Calculated properties

- gas-phase reaction TiCpEt3 → TiCpEt2 + Et: ωB97M-V//PBE0-D3(BJ) bond dissociation enthalpy at 298 K 202.5 kJ mol⁻¹, reaction Gibbs free energy at 298 K and 1 bar 147 kJ mol⁻¹, reaction Gibbs free energy at 500 K and 1 bar 108 kJ mol⁻¹, reaction Gibbs free energy at 700 K and 1 bar 70 kJ mol⁻¹
- ZnInGaO₄ (R3m), Si(Ga), ordered cell, q = +1, no phonon-electron scattering, n_def = 1e20 cm⁻³, isotropic average: r2SCAN + T-matrix and Boltzmann transport (remark: this method missed its lab check on dopants that give free carriers; the real, disordered material conducts heat much less well) κL (300 K, defect mass perturbation only) 24.2 W/(m·K)
- Si–H bond cleavage by H2O in the Si(GeH₃)F₂–H cluster model of SiGe in aqueous solution, associative pathway in pure water, 3 extra explicit H2O: LC-ωPBE-D3(BJ)/SMD//B3LYP-D4 (remark: this method missed its lab check) free energy of the pre-reaction complex with respect to the isolated reactants at 25 °C 21.4 kJ mol⁻¹, Gibbs free energy of the first transition state (Si-O bond formation and 2 H transfers) relative to the separated reactants at 25 °C 45.3 kJ mol⁻¹, Gibbs energy of the addition intermediate at 25 °C measured from the isolated reactants 25.3 kJ mol⁻¹, ΔG(TS2, Si–H cleavage + H transfer) vs. separated reactants at 25 °C 66.9 kJ mol⁻¹, ΔGPC relative to isolated reactants (T = 25 °C) -80.6 kJ mol⁻¹
- aqueous cleavage of the Si-O bond of Si(OH)2-O in the ring Si(OH)2O(SiH2O)3 (a cluster model of SiO2) by HF2⁻, 3 extra explicit H2O, [etchant] = 1 M, associative pathway: ωB97M-V/SMD//B3LYP-D4 (remark: this method missed its lab check) free energy of activation ΔG_act (25 °C, max. rise from reactants or any prior minimum) 38.6 kJ mol⁻¹, log₁₀(k_TST/s⁻¹) per bond (25 °C, [etchant] = 1 M) 6.0, log10 of the bimolecular Eyring rate constant per bond (L mol⁻¹ s⁻¹, 25 °C, dilute limit) 6.0
- gaseous CH3NC(CH3)NCH2, at 10 Pa with 100 Pa N₂ as the bath gas: unimolecular rate theory on r2SCAN-D4//PBE0-D3(BJ) (remark: the same calculation in ωB97M-V missed its lab check on main-group rates; faster routes may be missing) log10 of the upper limit to the total single-step unimolecular decomposition rate in s⁻¹ at 100 °C -20.9, log10 of the upper limit to the total single-step unimolecular decomposition rate in s⁻¹ at 200 °C -12.4, log10 of the upper limit to the total single-step unimolecular decomposition rate in s⁻¹ at 300 °C -6.8, log10 of the upper limit to the total single-step unimolecular decomposition rate in s⁻¹ at 400 °C -2.9, minimum possible temperature for the overall single-step unimolecular decomposition rate to reach 0.01 s⁻¹ 430 °C
- NiSi (Pnma), freestanding 0.17 nm (010) film, conduction along [001] at 300 K, thickness of 1 atomic plane: DFT-r2SCAN (remark: not checked against measurements; as cut, the layer is separate chains rather than a bonded sheet; partly reconstructed from the ideal cut) ballistic conductance per width G/W at -0.2 eV relative to the Fermi level 3.13 G₀/nm, ballistic conductance per width G/W at -0.1 eV relative to the Fermi level 2.56 G₀/nm, ballistic conductance per width G/W at +0.1 eV relative to the Fermi level 1.25 G₀/nm, ballistic conductance per width G/W at +0.2 eV relative to the Fermi level 0.884 G₀/nm
- Hf(NMe2)4 adsorbed on hydroxylated monoclinic ZrO2(-111), with 4.5 bridging OH per nm², non-dissociative adsorption, θ = 0.75 nm⁻²: RPA+rSE@PBEsol//r2SCAN+rVV10 (remark: not checked against measurements; a bond of the surface opens) adsorption energy (negative if bound) -3.11 eV
- V_O in a-In-Zn-O (In:Zn = 1:3), 153-atom model no. 4, EF = E_CBM, chemical potential from ½O₂: DFT-HSE06 (remark: a learned potential made the glass; not checked against measurements) site-minimum formation energy, charge +2 2.14 eV, site-minimum formation energy, charge 0 2.56 eV
- 2H-MoS2 (P63/mmc), C on Mo's site: DFT-HSE06 C–S nearest-neighbour bond length for charge 0 1.83 Å, displacement of C from the lattice site in charge state 0 0.87 Å, C–S nearest-neighbour bond length for charge -1 1.82 Å, displacement of C from the lattice site in charge state -1 0.81 Å, C–S nearest-neighbour bond length for charge -2 1.82 Å, displacement of C from the lattice site in charge state -2 0.78 Å
- gas-phase reaction FeCpEt(CO)2 → FeCpEt(CO) + CO: PBE0-D3(BJ) r(Fe-C), leaving ligand, reactant geometry 1.738 Å, overall Wiberg-Mayer bond order between the leaving ligand and the rest of the complex 0.96, relaxed force constant (1/compliance constant) of the scissile bond 342 N/m, sum of Bader atomic charges over the leaving ligand in the reactant -0.18 e, bond snapping energy (electronic, unrelaxed fragments) 209 kJ mol⁻¹
- Ir(111) with one top-layer Ir atom replaced by F, F shifts off the site during geometry optimization: BEEF-vdW on rescaled rev-vdW-DF2 geometries (remark: the same calculation in rev-vdW-DF2 missed its lab check on pure metals) substitution energy of F for Ir (F referenced to gas-phase HF minus ½ H₂, Ir to solid Ir) 1.56 eV, energy change on moving the impurity to this site from an equivalent site 4.4 Å below the surface -2.95 eV
- gas-phase insertion Pt(CH3)2(cod) + SiCl2 → Pt(SiCl2CH3)(CH3)(cod), cod: 1,5-cyclooctadiene: ωB97X-D3(BJ) ΔrS(298 K, 1 bar) -174.6 J/(mol K), vibrational zero-point term in ΔrH 6.9 kJ mol⁻¹
- zinc-blende BP (F-43m), Mo on B's site, charge -1, no free-carrier scattering: HSE06 (partly with r2SCAN force constants) + T-matrix and Boltzmann transport (remark: the same calculation in r2SCAN missed its lab check on dopants that give free carriers; from a small supercell, whose images affect the defect strongly) κ_lat(300 K) at a defect concentration of 1×10¹⁷ cm⁻³ 527 W/(m·K), lattice thermal conductivity at 300 K for a defect concentration of 1 × 10¹⁸ cm⁻³ 482 W/(m·K), kL (300 K, defect conc. 1e19 cm⁻³) 340 W/(m·K), lattice heat conductivity for 1 × 10²⁰ defects per cubic centimetre at 300 K 145 W/(m·K), phonon heat conductivity for 1 × 10²¹ defects per cubic centimeter at 300 K 44.4 W/(m·K)
- bare Rh(111), C atom (bonded to 3 H and C; 3.4 Å above the adsorbate-free surface's top heavy atom; one of 3 alike) of intact adsorbed Si(OEt)4, coverage 1.01 per nm²: r2SCAN ΔSCF on r2SCAN+rVV10 geometries (remark: not checked against measurements) initial-state part of the C 1s shift (relative to C bonded to 3 H and C in gaseous Si(OEt)4, after adding the adsorbate-free surface's work function) 1.87 eV
- adsorbed Ta(NH₂)I₅ on ε-TaN(101̄1) (N termination): RPBE//rev-vdW-DF2 (remark: the same calculation in rev-vdW-DF2 missed its lab check; some starts fell apart, so it may be short-lived) formation energy ΔEf with respect to solid tantalum and gaseous HI, NH₃ and H₂ -5.57 eV
- one Ru adatom on the Ti(0001) surface biaxially compressed by 3%: r2SCAN+rVV10 (remark: not checked against measurements; probably depends on the cell's size; the clean slab's structure differs between functionals) adatom migration barrier for hopping in the most favorable direction 0.242 eV
- the reaction Mo(OH)Cl2* → Mo(OH)Cl* + Cl* on Mo/N-terminated β-Mo2N(001): r2SCAN+rVV10//rev-vdW-DF2 (remark: the same calculation in rev-vdW-DF2 missed its lab check) activation barrier relative to the adsorbed reactant 0.04 eV
- wz-ZnO with a cation-site Be concentration of 25%, (0001) film, εxx = εyy = -1%, single SQS cell (Zn₃₆Be₁₂O₄₈): r2SCAN+rVV10 (remark: this method missed its lab check) high-frequency relative permittivity ε∞ perpendicular to c 3.86, electronic dielectric constant along [0001] 3.97
- F adatom on clean Co(0001), adsorbate density 1.19 nm^-2: rev-vdW-DF2 shortest bond from adsorbate F to surface Co 2.06 Å
- C (Fd3̄m), stretched along [111] with all other stress components relaxed to a constant 2 GPa hydrostatic tension, stress and strain in excess of their hydrostatic values: DFT-PBEsol (remark: not checked against measurements) ideal tensile strength σ_ideal at the first Cauchy stress maximum 86.4 GPa, engineering strain at the peak of the tensile stress–strain curve 12.5 %
- thermal ALD of CoSi on Co/Si-terminated CoSi(100) from CoCl2, then SiH3N(CH3)2, doses: 10 Pa for 2 s then 100 Pa for 10 s, with 5 s purges: a mean-field microkinetic model on r2SCAN+rVV10//rev-vdW-DF2 (worse than guessing on published processes) (remark: this model missed its lab check; growth from the precursor alone may be false; some by-products' volatility is assumed; saturation is unsure, as dense layers rebuild the surface; the slab's lower magnetic state isn't used; no growth of CoSi; that may be false, as this functional puts deposition too far uphill) net growth per cycle (GPC) of Co at 100 °C 0.00 atoms/nm², net growth per cycle (GPC) of Si at 100 °C 0.00 atoms/nm²
- hydrogen-passivated Si₀.₅Ge₀.₅(100)-(2×1) surface with a single H on every dimer atom, reaction Ge-H* + PCl3 → Ge-Cl* + PHCl2, in-plane cell area 1.22 nm², pressure of the gas 10 Pa: transition-state theory on optB88-vdW//r2SCAN+rVV10 (remark: r2SCAN+rVV10 missed its lab check on sticking probabilities; a lower path may exist; one random arrangement of the alloy) Arrhenius activation energy Ea with the adsorbed state as initial state, T = 250 °C 1.05 eV, log10 of the first-order rate constant for reaction of the adsorbed species, in s⁻¹, at 250 °C 1.9, log10 of the back-reaction rate constant in s⁻¹ at 250 °C -1.6, log10 of the reaction probability at 250 °C -10.8
- monoclinic HfO2 (P21/c), vacancy of Hf, charge -1, spin 1/2, about C1 symmetry, nucleus: Hf with 7 O at 2.02 to 2.26 Å, 3.1 Å from the atom with the most spin: r2SCAN on HSE06 geometries (remark: the state is in doubt) net unpaired spin inside the atomic Voronoi polyhedron 0.001 electrons
- 5-layer-thick WS₂ film stacked AbA-BcB-AbA-CaC-AbA, stacking order: bottom → top, anions: uppercase: DFT (LDA) (remark: not checked against measurements) absolute VBM position (referenced to the vacuum above) -5.261 eV, vacuum-aligned CBM (top-side vacuum reference) -4.322 eV
- S substituting for Si at the coincidence interface of tetragonal MoSi2(110) with Ti-terminated TiN(111), substituting for Si 0.5 Å from the interface plane, one solute atom per 0.71 nm², matched at 4:9 surface cells, rotated by 0.1°, TiN strained by 0.9% and 0.6%: DFT-r2SCAN (remark: not checked against measurements; an idealized interface, with no sites tried inside the TiN) ΔE_seg from a substitutional site in bulk MoSi₂ (negative = attractive) -0.97 eV
- clean Ru(0001), MoO2Cl2 adsorbed, in-plane cell area 1.01 nm², pressure of the gas 10 Pa: transition-state theory on rev-vdW-DF2//r2SCAN+rVV10 (remark: this method missed its lab check on desorption; the adsorbed molecule has a nearly broken bond) log10 of the equilibrium fractional coverage by the intact molecule at 250 °C, ignoring reactions 0.0
- clean W(110), reaction SiMe(NMe2)3 → C7H20N3Si* + H* (by C-H scission; SiMe(NMe2)3 = tris(dimethylamino)(methyl)silane), in-plane cell area 1.13 nm², pressure of the gas 10 Pa: transition-state theory on rev-vdW-DF2//r2SCAN+rVV10 (remark: this method missed its lab check on sticking probabilities; a lower path may exist; assumes that the H is carried off; with estimated vibrations) log10 of the net rate per site in s⁻¹ at 150 °C, ignoring competing reactions 4.3, log10 of the net rate per site in s⁻¹ at 250 °C, ignoring competing reactions 4.2, log10 of the net rate per site in s⁻¹ at 350 °C, ignoring competing reactions 4.0, log10 of the net rate per site in s⁻¹ at 450 °C, ignoring competing reactions 3.2
- C2/m β-Ga₂O₃ with 5.56% Cl-for-O substitution (3.2×10²¹ dopants per cm³), periodic array of neutral dopants, site beside 3 Ga (1 of them tetrahedral), at the undoped r2SCAN lattice, no spin-orbit coupling: HSE06 on r2SCAN geometries (remark: this method missed its lab check) optical band gap widening of the undoped host with the same number of electrons in the rigid-band model 1.958 eV, optical effective mass of the undoped host in the rigid-band approximation at the same electron concentration 0.564 m_0, ħω_p (unscreened, undoped host in the RBA, equal electron density) 2.78 eV
- Co substituting for Si at the coincidence interface of B20 CoSi(001) with TiN(001), Si-site antisite 0.8 Å from the interface, one per 0.77 nm², 4:9 cell match, 0° rotation, TiN strain -2.4% and -2.4%: DFT-r2SCAN (remark: not checked against measurements; an idealized interface, with no sites tried inside the TiN; the host has moments that may be an artifact; the interface was relaxed in a higher electronic state) ΔE_seg from a substitutional site in bulk CoSi (negative = attractive) -0.62 eV
- 4H-NdAlO₃, P31c symmetry, under stress-free conditions: r2SCAN+rVV10 (remark: not checked against measurements; the 4H hexagonal cell's phonons weren't tested) average Nd bond length 2.573 Å, ECN of Nd 9.2, average Al bond length 1.882 Å, ECN of Al 5.9
- gaseous LaH3, name: lanthanum trihydride: ωB97M-V//ωB97X-D3(BJ) proportion of La 5d character in the extra electron's orbital in the optimised anion structure 41 %, proportion of La 6s character in the extra electron's orbital in the optimised anion structure 31 %, portion of the geometry-optimised anion's extra-electron orbital falling outside the shells occupied in the free atoms 26 %, r_rms (added-electron orbital, anion at its optimized geometry) 2.6 Å
- a-InGaZnO (In:Ga:Zn = 5:1:3), O atom (bonded to 3 In; 3.02 Å from the defect) at an O vacancy (charge +2; the missing O was bonded to 3 In and 1 Zn; nearest metals In at 2.3 Å, In at 2.3 Å, Zn at 2.6 Å, In at 2.6 Å and In at 3.7 Å): DFT-r2SCAN (remark: such values missed their lab check; a learned potential made the glass) C_Q(¹⁷O) 4.17 MHz, EFG tensor asymmetry 0.66